Simulation summary

We ran HSE06 on r2SCAN geometries on an O atom (bonded to 2 In and 1 Ga; 2.92 Å from the defect) at an O vacancy holding one H (charge -1; as H on metal; the missing O was bonded to 3 Ga; nearest metals Ga at 1.5 Å, Ga at 2.1 Å, Ga at 2.4 Å, Ga at 3.7 Å and Ga at 3.8 Å) in In-Ga-Zn oxide (amorphous, 1:4:1 metal atomic ratio) (remark: such values missed their lab check; a learned potential made the glass; metals trap two of the electrons, and in HSE06 such forms are almost never as stable as charge +1) and found that its ¹⁷O quadrupolar coupling constant C_Q is 5.57 MHz. When an O atom (bonded to 2 In and 1 Ga; 3.80 Å from the defect) at an O vacancy with one H 4.1 Å away (charge +1; as H on metal; the missing O was bonded to 3 Ga; the metals nearest to the vacant site are Ga at 2.2 Å, Ga at 2.6 Å, Ga at 2.9 Å, Ga at 3.1 Å and Ga at 3.1 Å) in amorphous In-Ga oxide (In:Ga = 1:5) is calculated with r²SCAN (remark: such values missed their lab check; a learned potential made the glass), the ¹⁷O quadrupolar coupling constant C_Q is 4.55 MHz and the electric field gradient asymmetry parameter is 0.71. When an O atom (bonded to 1 In and 3 Zn; 3.79 Å from the defect) at interstitial H (charge -1; as a hydroxyl; nearest metals Ga at 2.3 Å, Zn at 2.4 Å, In at 3.0 Å, Ga at 3.1 Å and In at 3.1 Å) in amorphous In-Ga-Zn oxide (In:Ga:Zn = 1:1:2) is calculated with r²SCAN (remark: such values missed their lab check; a learned potential made the glass; it may ionize in a larger cell; metals trap two of the electrons, and in HSE06 such forms are almost never as stable as charge +1), the ¹⁷O quadrupolar coupling constant C_Q is 2.55 MHz and the electric field gradient asymmetry parameter is 0.47. We ran LAK on r2SCAN geometries on an O atom (bonded to 2 In and 2 Ga; 2.81 Å from the defect) at interstitial H (charge -1; as H on metal; nearest metals Ga at 1.5 Å, Ga at 1.7 Å, Ga at 2.9 Å, In at 3.0 Å and In at 3.3 Å) in a-InGaO (In:Ga = 1:1) (remark: such values missed their lab check; a learned potential made the glass; usually not the lowest form at this charge) and found that its ¹⁷O quadrupolar coupling constant C_Q is 2.42 MHz. When an O atom (bonded to 2 Ga and 1 Zn; 2.58 Å from the defect) at interstitial H (charge -1; as H on metal; nearest metals Ga at 1.6 Å, Ga at 2.7 Å, Zn at 2.7 Å, Zn at 3.0 Å and Zn at 3.3 Å) in In-Ga-Zn oxide (amorphous, 1:2:1 metal atomic ratio) is calculated with LAK on r2SCAN geometries (remark: such values missed their lab check; a learned potential made the glass; usually not the lowest form at this charge), the ¹⁷O quadrupolar coupling constant C_Q is 4.36 MHz. We ran r2SCAN with semicore states on an O atom (bonded to 3 Zn at 1.90 to 1.94 Å) in a-GaZnO (Ga:Zn = 1:5) (defect-free, melt-quenched sample 7) (remark: such values missed their lab check; a learned potential made the glass) and found that its ¹⁷O quadrupolar coupling constant C_Q is 2.17 MHz. We ran r2SCAN with semicore states on an O atom (bonded to 1 In and 2 Ga at 1.85 to 2.32 Å) in In-Ga-Zn oxide (amorphous, 3:2:1 metal atomic ratio) (defect-free, melt-quenched sample 6) (remark: such values missed their lab check; a learned potential made the glass; the sign means little, as η is near 1) and found that its ¹⁷O quadrupolar coupling constant C_Q is 4.79 MHz. When an O atom (bonded to 1 In and 3 Zn at 1.93 to 2.15 Å) in a-InZnO (In:Zn = 1:5) (defect-free, melt-quenched sample 5) is calculated with LAK on r2SCAN geometries (remark: such values missed their lab check; a learned potential made the glass), the ¹⁷O quadrupolar coupling constant C_Q is -2.33 MHz. We ran LAK on r2SCAN geometries on an O atom (bonded to 3 In and 1 Ga; 3.80 Å from the defect) at interstitial H (charge +1; as a hydroxyl; nearest metals In at 2.4 Å, Zn at 2.6 Å, In at 2.6 Å, In at 2.9 Å and Ga at 3.0 Å) in In-Ga-Zn oxide (amorphous, 3:1:1 metal atomic ratio) (remark: such values missed their lab check; a learned potential made the glass) and found that its ¹⁷O quadrupolar coupling constant C_Q is -2.50 MHz. We ran r²SCAN on an O atom (bonded to 2 In and 2 Zn; 3.61 Å from the defect) at interstitial H (charge +1; as a hydroxyl; nearest metals In at 2.6 Å, Zn at 2.6 Å, In at 2.6 Å, In at 2.7 Å and In at 3.2 Å) in a-InZnO (In:Zn = 1:1) (remark: such values missed their lab check; a learned potential made the glass) and found that its ¹⁷O quadrupolar coupling constant C_Q is 2.85 MHz and its electric field gradient asymmetry parameter is 0.86. When an O atom (bonded to 2 In and 1 Ga; to 3 In and 1 Ga without the defect; 2.80 Å from the defect) at an O vacancy (charge +2; the missing O was bonded to 1 In and 2 Ga; nearest metals Ga at 2.6 Å, In at 2.7 Å, In at 2.9 Å, Ga at 2.9 Å and Ga at 3.5 Å) in a-InGaO (In:Ga = 2:1) is calculated with LAK on r2SCAN geometries (remark: such values missed their lab check; a learned potential made the glass; includes a lasting rearrangement of the glass), the ¹⁷O quadrupolar coupling constant C_Q is 4.62 MHz. We ran LAK on r2SCAN geometries on an O atom (bonded to 3 In and 1 Ga; 3.95 Å from the defect) at interstitial H (charge -1; as a hydroxyl; nearest metals In at 2.6 Å, In at 2.6 Å, In at 2.7 Å, Ga at 3.1 Å and In at 3.1 Å) in In-Ga-Zn oxide (amorphous, 4:1:1 metal atomic ratio) (remark: such values missed their lab check; a learned potential made the glass; metals trap two of the electrons, and in HSE06 such forms are almost never as stable as charge +1; includes a lasting rearrangement of the glass) and found that its ¹⁷O quadrupolar coupling constant C_Q is -2.86 MHz. When an O atom (bonded to 2 In and 2 Zn; 2.75 Å from the defect) at an O vacancy with one H 3.4 Å away (charge -1; as H on metal; the missing O was bonded to 3 In and 1 Zn; the metals nearest to the vacant site are In at 1.7 Å, Zn at 2.0 Å, Zn at 2.2 Å, Zn at 2.7 Å and Zn at 3.0 Å) in amorphous In-Zn oxide (In:Zn = 1:3) is calculated with r²SCAN (remark: such values missed their lab check; a learned potential made the glass; it may ionize in a larger cell; metals trap two of the electrons, and in HSE06 such forms are almost never as stable as charge +1; the sign means little, as η is near 1), the ¹⁷O quadrupolar coupling constant C_Q is -1.80 MHz and the electric field gradient asymmetry parameter is 0.98. When an O atom (bonded to 3 Ga at 1.83 to 1.94 Å) in a-GaZnO (Ga:Zn = 5:1) (defect-free, melt-quenched sample 4) is calculated with r2SCAN with semicore states (remark: such values missed their lab check; a learned potential made the glass; the sign means little, as η is near 1), the ¹⁷O quadrupolar coupling constant C_Q is -4.82 MHz. When an O atom (bonded to 2 Ga and 1 Zn; to 2 Ga without the defect; 3.05 Å from the defect) at interstitial H (charge +1; as a hydroxyl; nearest metals Ga at 2.4 Å, Ga at 2.6 Å, Zn at 2.6 Å, Ga at 2.6 Å and Zn at 3.2 Å) in a-GaZnO (Ga:Zn = 2:1) is calculated with HSE06 on r2SCAN geometries (remark: such values missed their lab check; a learned potential made the glass), the ¹⁷O quadrupolar coupling constant C_Q is 6.41 MHz. When an O atom (bonded to 4 Zn; 2.91 Å from the defect) at an O vacancy holding two H (charge 0; as two H on metals; the missing O was bonded to 1 In and 3 Zn; nearest metals Zn at 1.8 Å, In at 1.8 Å, Zn at 2.2 Å, Zn at 2.7 Å and In at 3.2 Å) in amorphous In-Zn oxide (In:Zn = 1:2) is calculated with LAK on r2SCAN geometries (remark: such values missed their lab check; a learned potential made the glass), the ¹⁷O quadrupolar coupling constant C_Q is 1.49 MHz. We ran LAK on r2SCAN geometries on an O atom (bonded to 3 In; 3.55 Å from the defect) at an O vacancy holding one H (charge -1; as H on metal; the missing O was bonded to 3 In; nearest metals In at 1.7 Å, In at 1.9 Å, In at 2.2 Å, In at 3.3 Å and In at 3.7 Å) in amorphous In-Zn oxide (In:Zn = 2:1) (remark: such values missed their lab check; a learned potential made the glass; it may ionize in a larger cell; metals trap two of the electrons, and in HSE06 such forms are almost never as stable as charge +1) and found that its ¹⁷O quadrupolar coupling constant C_Q is 4.76 MHz. We ran r²SCAN on an O atom (bonded to 3 In; 3.68 Å from the defect) at interstitial H (charge +1; as a hydroxyl; nearest metals Ga at 2.4 Å, In at 2.6 Å, In at 2.7 Å, In at 2.9 Å and In at 3.1 Å) in a-InGaO (In:Ga = 3:1) (remark: such values missed their lab check; a learned potential made the glass; the sign means little, as η is near 1) and found that its ¹⁷O quadrupolar coupling constant C_Q is 1.78 MHz and its electric field gradient asymmetry parameter is 0.98. When an O atom (bonded to 1 Ga and 3 Zn; 2.96 Å from the defect) at an O vacancy with one H 4.0 Å away (charge -1; as H on metal; the missing O was bonded to 2 Ga and 2 Zn; the metals nearest to the vacant site are Ga at 1.3 Å, Zn at 1.8 Å, Zn at 2.1 Å, Zn at 3.2 Å and Zn at 3.4 Å) in amorphous Ga-Zn oxide (Ga:Zn = 1:1) is calculated with r²SCAN (remark: such values missed their lab check; a learned potential made the glass; metals trap two of the electrons), the ¹⁷O quadrupolar coupling constant C_Q is 2.73 MHz and the electric field gradient asymmetry parameter is 0.41. We ran LAK on r2SCAN geometries on an O atom (bonded to 3 In at 2.04 to 2.11 Å) in amorphous In-Ga-Zn oxide (In:Ga:Zn = 10:1:1) (defect-free, quenched sample 6) (remark: such values missed their lab check; a learned potential made the glass) and found that its ¹⁷O quadrupolar coupling constant C_Q is 5.16 MHz. When an O atom (bonded to 1 In, 2 Ga and 1 Zn at 1.89 to 2.33 Å) in amorphous In-Ga-Zn oxide (In:Ga:Zn = 2:3:1) (defect-free, quenched sample 4) is calculated with r2SCAN with semicore states (remark: such values missed their lab check; a learned potential made the glass), the ¹⁷O quadrupolar coupling constant C_Q is -2.81 MHz. We ran LAK on r2SCAN geometries on an O atom (bonded to 3 In and 1 Zn; 2.52 Å from the defect) at interstitial H (charge -1; as H on metal; nearest metals In at 1.8 Å, In at 1.9 Å, In at 2.1 Å, Zn at 3.1 Å and In at 3.4 Å) in a-InZnO (In:Zn = 5:1) (remark: such values missed their lab check; a learned potential made the glass; the structure isn't a minimum in HSE06; usually not the lowest form at this charge) and found that its ¹⁷O quadrupolar coupling constant C_Q is 1.58 MHz. When an O atom (bonded to 1 In and 2 Zn; 2.98 Å from the defect) at interstitial H (charge -1; as H on metal; nearest metals Zn at 1.7 Å, Zn at 1.7 Å, Zn at 3.1 Å, Zn at 3.1 Å and Zn at 3.3 Å) in In-Ga-Zn oxide (amorphous, 1:3:6 metal atomic ratio) is calculated with LAK on r2SCAN geometries (remark: such values missed their lab check; a learned potential made the glass; usually not the lowest form at this charge), the ¹⁷O quadrupolar coupling constant C_Q is 3.98 MHz. We ran LAK on r2SCAN geometries on an O atom (bonded to 3 Ga at 1.84 to 1.88 Å) in a-InGaO (In:Ga = 1:2) (defect-free, melt-quenched sample 4) (remark: such values missed their lab check; a learned potential made the glass) and found that its ¹⁷O quadrupolar coupling constant C_Q is 5.37 MHz. We ran r2SCAN with semicore states on an O atom (bonded to 1 In and 2 Ga at 1.82 to 2.15 Å) in In-Ga-Zn oxide (amorphous, 1:3:2 metal atomic ratio) (defect-free, melt-quenched sample 8) (remark: such values missed their lab check; a learned potential made the glass) and found that its ¹⁷O quadrupolar coupling constant C_Q is 5.13 MHz. We ran LAK on r2SCAN geometries on an O atom (bonded to 1 In, 1 Ga and 1 Zn; 4.00 Å from the defect) at interstitial H (charge -1; as H on metal; nearest metals In at 1.8 Å, Zn at 2.0 Å, Ga at 2.7 Å, In at 2.8 Å and Zn at 2.9 Å) in In-Ga-Zn oxide (amorphous, 3:1:2 metal atomic ratio) (remark: such values missed their lab check; a learned potential made the glass; usually not the lowest form at this charge; includes a lasting rearrangement of the glass) and found that its ¹⁷O quadrupolar coupling constant C_Q is 3.75 MHz. We ran r²SCAN on an O atom (bonded to 2 In and 1 Ga; 3.65 Å from the defect) at interstitial H (charge -1; as a hydroxyl; nearest metals Ga at 2.4 Å, In at 2.5 Å, Ga at 2.5 Å, Zn at 2.6 Å and Zn at 2.6 Å) in In-Ga-Zn oxide (amorphous, 5:1:6 metal atomic ratio) (remark: such values missed their lab check; a learned potential made the glass; it may ionize in a larger cell; metals trap two of the electrons, and in HSE06 such forms are almost never as stable as charge +1; includes a lasting rearrangement of the glass) and found that its ¹⁷O quadrupolar coupling constant C_Q is -5.21 MHz and its electric field gradient asymmetry parameter is 0.72. We ran LAK on r2SCAN geometries on an O atom (bonded to 2 In and 1 Ga at 1.93 to 2.20 Å) in melt-quenched amorphous InGaZnO4 (quench rate 3 K/ps) (defect-free, melt-quenched sample 6) (remark: such values missed their lab check; a learned potential made the glass) and found that its ¹⁷O quadrupolar coupling constant C_Q is 3.53 MHz. When an O atom (bonded to 1 Ga and 4 Zn; 2.72 Å from the defect) at an O vacancy holding one H (charge +1; as H on metal; the missing O was bonded to 1 In, 1 Ga and 2 Zn; nearest metals Zn at 1.8 Å, Zn at 1.9 Å, In at 2.2 Å, Ga at 2.3 Å and Zn at 3.4 Å) in In-Ga-Zn oxide (amorphous, 2:1:3 metal atomic ratio) is calculated with r²SCAN (remark: such values missed their lab check; a learned potential made the glass; the sign means little, as η is near 1), the ¹⁷O quadrupolar coupling constant C_Q is 1.14 MHz and the electric field gradient asymmetry parameter is 0.95.